DFT results

unpassivated germanium (100) in the p(2×2) tilted-dimer structure, S atom (in F2S; bonded to 2 F, and to Ge of the surface) of reacted SF4 (split into F2S (on Ge) and 2 × F (on Ge)), surface concentration Γ = 0.78 nm⁻² by r2SCAN on r2SCAN+rVV10 geometries (remark: other products may be lower; less sure, as electrons probably drifted into a level that the hole pulls down) -> Bader charge on S in the core-hole state, including the charge of the hole 0.83 e, extra electrons in the adsorbate's Bader volumes with the core hole relative to the ground state (overestimate of charge transfer) 0.93